Simulation summary

- Pb₂Ge₂SeS₂Te₃ (Cm): PBEsol density of electronic states g(E) within roughly 0.4 eV on either side of the Fermi level 0.396 states/eV per atom
- Ga₈As₇S (Cm), short dopant–dopant distance: PBE+D3 (remark: doubtful: it includes the strain energy of another functional's geometry) pair association energy (negative favors association) -0.140 eV